Simulation summary

| formula | space group | system | theory | result |
|---|---|---|---|---|
| α-Al2O3 | R-3c, #167 | Sc at the Al position, charge -1, spin 1/2, about C1 symmetry, nucleus: Al with 6 O at 1.84 to 2.00 Å, 2.84 Å from the atom with the most spin, mean of 2 alike | r²SCAN on HSE06 geometries | ²⁷Al nuclear quadrupole coupling constant (NQCC) 2.23 MHz; spin-up minus spin-down electron count in the atom's Voronoi cell 0.004 electrons |
| 2H-AlN | - | pair made of Si at the Al position and C at the N position, charge +1, spin 1/2, about Cs symmetry, nucleus: Al with 4 N at 1.88 to 1.93 Å, 4.81 Å from the atom with the most spin | PBEsol on HSE06 geometries | ²⁷Al nuclear quadrupole coupling constant (NQCC) 4.36 MHz; spin-up minus spin-down electron count in the atom's Voronoi cell 0.007 electrons |
| rock-salt MgO | - | pair made of a missing Mg atom and Al at the Mg position, charge +1, spin 1, about C2v symmetry, nucleus: Al with 6 O at 1.91 to 2.05 Å, part of the defect, 3.58 Å from the atom with the most spin | PBEsol on HSE06 geometries | ²⁷Al nuclear quadrupole coupling constant (NQCC) -1.74 MHz; spin-up minus spin-down electron count in the atom's Voronoi cell -0.001 electrons |
| wurtzite GaN | - | pair made of Fe at the Ga position and Al at the Ga position, charge 0, spin 5/2, about C1 symmetry, nucleus: Al with 4 N at 1.89 to 1.91 Å, part of the defect, 3.18 Å from the atom with the most spin | HSE06 | ²⁷Al nuclear quadrupole coupling constant (NQCC) 0.85 MHz; ηQ 0.55; spin-up minus spin-down electron count in the atom's Voronoi cell 0.010 electrons; atomic s spin population ρs (PAW sphere) 0.001 electrons; atomic p spin population ρp (PAW sphere) 0.003 electrons; Nd↑ − Nd↓ in the atom's PAW sphere 0.003 electrons |
| hexagonal BN | - | pair made of C at the B position and Al at the B position, at the measured lattice, charge 0, spin 1/2, about C1 symmetry, nucleus: Al with 4 N at 1.75 to 2.09 Å, part of the defect, 2.72 Å from the atom with the most spin | HSE06 | ²⁷Al nuclear quadrupole coupling constant (NQCC) 17.6 MHz; ηQ 0.21; spin-up minus spin-down electron count in the atom's Voronoi cell 0.023 electrons; atomic s spin population ρs (PAW sphere) 0.003 electrons; atomic p spin population ρp (PAW sphere) 0.006 electrons; Nd↑ − Nd↓ in the atom's PAW sphere 0.003 electrons |
| cubic C | Fd-3m, #227 | pair made of a C interstitial and a substitutional Al dopant, charge -2, spin 1/2, about Cs symmetry, nucleus: Al with 5 C at 1.80 to 2.04 Å, part of the defect, 2.4 Å from the atom with the most spin | HSE06 | ²⁷Al nuclear quadrupole coupling constant (NQCC) -8.17 MHz; ηQ 0.46; spin-up minus spin-down electron count in the atom's Voronoi cell 0.002 electrons; atomic p spin population ρp (PAW sphere) 0.001 electrons |
| 3C-SiC | F-43m, #216 | pair made of B at the C position and Al at the Si position, 3C polytype, charge -1, spin 1/2, about C3v symmetry, nucleus: Al with 3 C at 1.96 Å and 1 B at 2.13 Å, part of the defect, 2.13 Å from the atom with the most spin | PBEsol on HSE06 geometries | ²⁷Al nuclear quadrupole coupling constant (NQCC) 9.48 MHz; spin-up minus spin-down electron count in the atom's Voronoi cell 0.130 electrons |